Crystal; Symmetry; System; Method; Remark; Total magnetization of the cell [μB]; Highest spin magnetic moment among all atomic sites [μB]
ZrSnS₃Se; No. 156; tantalum on the zirconium site (site 2 of 2), 1 in every 6 substituted; rev-vdW-DF2; doubtful; 0.195; 0.053
MnFe₂Al; No. 139; tin on the manganese site, 1 in every 8 substituted; GGA-PBEsol; doubtful: the moment doesn't fit the electron count, so bands are partly filled on this k-mesh; 1.585; 2.196